First-principles data

| compound | symmetry | system | method | result |
|---|---|---|---|---|
| Si(PO$_4$)(OH) | No. 15 | p-type carriers | HSE06+SOC | peak thermoelectric power factor per relaxation time at 300 K 16 ×10¹⁰ W/(m K² s); peak thermoelectric power factor per relaxation time at 600 K 37 ×10¹⁰ W/(m K² s); peak thermoelectric power factor per relaxation time at 900 K 47 ×10¹⁰ W/(m K² s) |
| YCu2O4 | C2/c | - | r²SCAN | phonon cutoff frequency 655 cm-1; frequency of the highest longitudinal optical (LO) mode at the Γ point 652 cm-1; mean vibrational frequency 352 cm-1; T$_D$ derived from the average phonon frequency 675 K; largest phonon band gap 0 cm-1; ZPE 65.4 meV per atom |